Si4GePt3 in R3 | r²SCAN | D(E) averaged from about 0.2 eV below to about 0.2 eV above EF: 0.244 states/eV per atom
Mg2In in P-62m | PBEsol | bulk elastic modulus: 43 GPa
B2 AuMg | PBEsol | D(E) averaged from about 0.2 eV below to about 0.2 eV above EF: 0.282 states/eV per atom | mean magnitude of the group velocity on the Fermi surface: 13.41 10⁵ m/s
Zr4W4Al3Ga in Amm2 | PBEsol | ρ_calc: 9.723 g cm⁻³ | average distance from each atom to its closest neighbor: 2.726 Å | cell length a: 5.385 Å | unit-cell parameter b: 5.386 Å | lattice constant c: 14.73 Å | mean distance between the tungsten site and the 8 closest atoms: 2.709 Å